DFT results

Mg2RhCuSb2 (I-42d), (110) surface by r2SCAN meta-GGA (remark: on (110), next to Mg and Rh) -> H2 dissociated-state energy with the fragments next to each other (r2SCAN meta-GGA) -0.58 eV
Zr15WO9N16 (R3) by r²SCAN, Reuss's bound at 300 K -> bulk modulus (Reuss bound) at 300 K calculated with r²SCAN 189.3 GPa
SrTa2Se4 (Pbcm) by r²SCAN+rVV10 -> crystallographic density D_x 7.73 g cm⁻³, energy relative to competing phases 32 meV atom⁻¹, cohesive energy 5.50 eV atom⁻¹
Na4Zn3S5 (Pnma) by DD-RSH-CAM with spin-orbit coupling -> calculated lowest direct band-to-band transition energy minus band gap in DD-RSH-CAM 0.00 eV
Na2(NH3)H2 (Cm), (110)-oriented surface by r²SCAN+rVV10 -> surface energy 0.24 J m⁻²
ordered Ta0.5Nb1.5O3 (R-3), (10-11)-oriented surface by r2SCAN meta-GGA -> ionization potential 4.46 eV
Zr2ON2 (Ibca) by r2SCAN meta-GGA -> volume per atom 13.0 Å³ per atom
Pd3Au3Zn2Al4 (P4/mmm) by r2SCAN meta-GGA -> calculated band gap E_g 0.00 eV
Lu2Si2O7 (P4_32_12) by r2SCAN meta-GGA -> crystallographic density D_x 6.70 g cm⁻³, energy relative to competing phases 9 meV atom⁻¹, cohesive energy 6.92 eV atom⁻¹; vs expt.: Lu2Si2O7 (thortveitite type, monoclinic, C2/m): density = 6.23 g/cm³
CsAsS2 (C2/m) by HSE06 hybrid DFT -> calculated minimum direct energy gap 1.86 eV
CoSi2O6 (C2) by r²SCAN+U -> calculated minimum direct energy gap 1.56 eV
CaLa7Bi7TeO32 (P1) by r2SCAN meta-GGA -> magnetization M 0.00 μB per atom
RuPdAl2 (Pmma), (001)-oriented surface, sites: 2 by RPA, on RPBE's structures -> adsorption energy ΔE_ads of H at the random-phase approximation (RPA) level -0.28 eV, RPA adsorption energy of CO -0.77 eV, E_ads(H) − E_ads(CO) (RPA) 0.50 eV
La3SnSb4S12 (P1), (10-1)-oriented surface by r²SCAN+rVV10 -> surface energy 0.31 J m⁻²
Tl2CaTe2 (P-3m1) by r²SCAN+rVV10 -> volume per atom 35.2 Å³ per atom
BeCoAlO4 (Pnma), (111)-oriented surface, spin-unpolarized by r2SCAN meta-GGA -> surface energy 2.10 J m⁻²
Ge2SiN4 (Imma) by r2SCAN meta-GGA -> volume per atom 9.4 Å³ per atom
NaGdGe28Te6Se24 (P1) by r2SCAN meta-GGA -> compression modulus 24 GPa
Ti5Sn4 (P6_3/mcm) by r2SCAN meta-GGA (remark: the magnetic order is undecided) -> magnetization M 0.09 μB per atom
CsAgS (P4/nmm) by HSE06 hybrid DFT -> calculated minimum direct energy gap 2.02 eV, calculated band-gap energy (incl. SOC) 1.95 eV
TiRh3Ga2 (P-3m1) by r2SCAN meta-GGA -> crystallographic density D_x 9.90 g cm⁻³, energy relative to competing phases 31 meV atom⁻¹, cohesive energy 5.29 eV atom⁻¹, density of states at the Fermi energy 0.65 per eV per atom
Li2CaTiO4 (Pmn2_1) by r2SCAN meta-GGA -> volume per atom 11.8 Å³ per atom
Li3Mn3O8 (P4_332) by r2SCAN meta-GGA -> maximum magnetic moment on an individual atom 2.32 Bohr magnetons, magnetisation μ_0M 0.71 T, E(lowest non-FM order) − E(FM) 28 meV per magnetic atom
Hg5Ga16Ge3As24 (Pmm2), (100)-oriented surface by r2SCAN meta-GGA -> surface energy 0.58 J m⁻²